Simulation summary

Na2YBiTe3Se [Pm], +2% biaxial strain in the (010) plane, other dimensions held; r2SCAN; elastic strain energy: 5.310 meV atom⁻¹; ⟨σ∥⟩ (tension positive): 1.303 GPa
La3CuSnSe7 [P63], +2.4% biaxial strain in the (0001) plane; PBEsol; elastic strain energy: 7.960 meV atom⁻¹; ⟨σ∥⟩ (tension positive): 2.063 GPa
In2Al2NP3 [Amm2], -4.5% biaxial strain in the (001) plane, other dimensions held; HSE06; elastic strain energy: 57.11 meV atom⁻¹; ⟨σ∥⟩ (tension positive): -11.20 GPa
barium hexafluorosilicate [Fm-3m], +1.5% biaxial strain in the (001) plane; PBEsol; elastic strain energy: 3.305 meV atom⁻¹; ⟨σ∥⟩ (tension positive): 1.721 GPa
Al4P2AsSb [R3m], +1.5% biaxial strain in the (0001) plane; r²SCAN+D3(BJ); elastic strain energy: 5.338 meV atom⁻¹; ⟨σ∥⟩ (tension positive): 2.454 GPa
B19′ NiTi, +3.6% shear strain between [100] and [010]; MEAM (force field) (remark: doubtful: it relaxed to a cell whose proportions differ from the given one's by over 8%); elastic strain energy: 7.270 meV atom⁻¹; shear component of the stress tensor: 4.618 GPa
Zn7S3Te4 [Imm2], +3% shear strain between [001] and [100]; Stillinger-Weber (force field); elastic strain energy: 2.522 meV atom⁻¹; shear component of the stress tensor: 1.088 GPa
SnPtS2Se2 [C2/m], +1.6% uniaxial strain along [001], other dimensions held; r²SCAN+D3(BJ); elastic strain energy: 2.581 meV atom⁻¹; applied uniaxial stress (σ > 0 for tension): 2.202 GPa
zincblende aluminum arsenide, +3.6% shear strain between [001] and [110]; PBEsol; elastic strain energy: 4.765 meV atom⁻¹; shear component of the stress tensor: 1.851 GPa
La2NbAsO8 [I-4m2], +2% biaxial strain in the (100) plane; MACE-MPA-0 (machine-learned potential); elastic strain energy: 9.386 meV atom⁻¹; ⟨σ∥⟩ (tension positive): 4.403 GPa
InGa3P3Sb [P3m1], +1.6% biaxial strain in the (11-20) plane; r2SCAN; elastic strain energy: 5.221 meV atom⁻¹; ⟨σ∥⟩ (tension positive): 2.218 GPa
kawazulite (Bi2Te2Se), +3.6% shear strain between [11-20] and [1-100]; GFN1-xTB (tight binding); elastic strain energy: 3.024 meV atom⁻¹; shear component of the stress tensor: 0.933 GPa
Ca4Po3Te [Pm-3m], +3.6% biaxial strain in the (001) plane; r2SCAN; elastic strain energy: 22.10 meV atom⁻¹; ⟨σ∥⟩ (tension positive): 2.607 GPa
NbRhGe [F-43m], +0.5% uniaxial strain along [110]; LDA; elastic strain energy: 0.271 meV atom⁻¹; applied uniaxial stress (σ > 0 for tension): 1.085 GPa
VPd [Pmma], +1.5% uniaxial strain along [100]; MEAM (force field); elastic strain energy: 2.162 meV atom⁻¹; applied uniaxial stress (σ > 0 for tension): 3.210 GPa
CaZnOS [P63mc], +1.5% uniaxial strain along [11-20]; MACE-MPA-0 (machine-learned potential); elastic strain energy: 1.124 meV atom⁻¹; applied uniaxial stress (σ > 0 for tension): 1.337 GPa
rhombohedral potassium niobate [R3m], +2% biaxial strain in the (11-20) plane; r2SCAN; elastic strain energy: 7.445 meV atom⁻¹; ⟨σ∥⟩ (tension positive): 4.367 GPa
GaAlNP [P3m1], +4.5% uniaxial strain along [0001], other dimensions held; HSE06; elastic strain energy: 26.25 meV atom⁻¹; applied uniaxial stress (σ > 0 for tension): 11.64 GPa
L21 TaFe2Al, +2.4% biaxial strain in the (110) plane; PET-OMat-S (machine-learned potential); elastic strain energy: 19.34 meV atom⁻¹; ⟨σ∥⟩ (tension positive): 9.559 GPa
rutile germanium dioxide, -2.25% biaxial strain in the (110) plane, other dimensions held; OFR2; elastic strain energy: 21.78 meV atom⁻¹; ⟨σ∥⟩ (tension positive): -17.53 GPa
ilmenite CdSnO3 [R-3], +2.4% biaxial strain in the (10-10) plane; PET-MAD-S 1.6 (machine-learned potential); elastic strain energy: 9.638 meV atom⁻¹; ⟨σ∥⟩ (tension positive): 4.841 GPa
Ga4AlP4As [Imm2], -0.8% biaxial strain in the (010) plane; BEEF-vdW; elastic strain energy: 1.497 meV atom⁻¹; ⟨σ∥⟩ (tension positive): -1.346 GPa
TiSiC2 [P-4m2], -1.5% uniaxial strain along [110], other dimensions held; LDA; elastic strain energy: 2.429 meV atom⁻¹; applied uniaxial stress (σ > 0 for tension): -3.671 GPa
Rb2TeO2F4 [I4/m], -0.8% uniaxial strain along [001]; PBEsol; elastic strain energy: 0.073 meV atom⁻¹; applied uniaxial stress (σ > 0 for tension): -0.147 GPa
Cs2NaIrCl6 [Fm-3m], +1.6% uniaxial strain along [110]; PET-OMAD-S (machine-learned potential); elastic strain energy: 0.649 meV atom⁻¹; applied uniaxial stress (σ > 0 for tension): 0.475 GPa
bismuth oxyselenide [I4/mmm], +1.5% biaxial strain in the (110) plane; r2SCAN; elastic strain energy: 3.935 meV atom⁻¹; ⟨σ∥⟩ (tension positive): 2.394 GPa
β-cristobalite silica [I-42d], +4.5% biaxial strain in the (100) plane, other dimensions held; r2SCAN; elastic strain energy: 20.11 meV atom⁻¹; ⟨σ∥⟩ (tension positive): 5.058 GPa
Rb2CaThO4 [P2/m], +2.4% biaxial strain in the (010) plane; r²SCAN+D4+SOC; elastic strain energy: 9.075 meV atom⁻¹; ⟨σ∥⟩ (tension positive): 3.192 GPa
strontium peroxide [Immm], +2% uniaxial strain along [100]; r2SCAN; elastic strain energy: 1.563 meV atom⁻¹; applied uniaxial stress (σ > 0 for tension): 1.718 GPa
Ag2ZnSiS4 [I-4], +1.6% uniaxial strain along [110]; r2SCAN; elastic strain energy: 0.993 meV atom⁻¹; applied uniaxial stress (σ > 0 for tension): 0.954 GPa
Cd2HgZnSe3S [Pmm2], +2.4% biaxial strain in the (001) plane; PET-MAD-S 1.6 (machine-learned potential); elastic strain energy: 4.332 meV atom⁻¹; ⟨σ∥⟩ (tension positive): 1.050 GPa
ceria (CeO2) [Fm-3m], +1.5% shear strain between [001] and [110]; PBEsol; elastic strain energy: 0.542 meV atom⁻¹; shear component of the stress tensor: 0.904 GPa